Formula, Space group, Case, experimental value, Functional, Remark, Result
In3S4, #227, -2% isotropic strain within the (001) plane, -, r2SCAN meta-GGA, doubtful, strain-induced change in total energy 3.488 meV atom⁻¹
BaO3Ti, #11, -, BaO3Ti (phase not stated): density = 5.9 g/cm³ (described as isotropic), HSE06 hybrid DFT, -, a-axis lattice constant 5.682 angstrom; b-axis lattice constant 5.341 angstrom; lattice constant c 6.704 angstrom; crystal density 4.024 g/cm³; mean NN distance 1.983 angstrom; conventional unit-cell parameter β 108.9 degrees
Al2Fe9Pt, #164, -, -, r2SCAN meta-GGA, -, magnetic moment per atom 2.0 μB per atom
AgCuHfHgS4, #82, -, -, r2SCAN meta-GGA, -, crystal density 6.199 g/cm³; mean NN distance 2.379 angstrom; a-axis lattice constant 5.736 angstrom; lattice constant c 11.05 angstrom; avg. NN distance at the Hf site (4 neighbors) 2.402 angstrom
BaHg3Mg2O6, #12, -, -, DFT (PBEsol), -, crystal density 7.694 g/cm³; mean NN distance 2.052 angstrom; a-axis lattice constant 5.990 angstrom; b-axis lattice constant 10.44 angstrom; lattice constant c 6.353 angstrom; conventional unit-cell parameter β 106.2 degrees
Ti2W5, #69, -, -, r2SCAN meta-GGA, -, density of states within about 0.2 eV of the Fermi energy 0.845 states/eV per atom
CSeTa2Te, #156, -, -, r2SCAN+D3(BJ), -, average volume per atom 18 Å³/atom
Al2CaTe4, #111, -, -, r2SCAN meta-GGA, -, average volume per atom 37 Å³/atom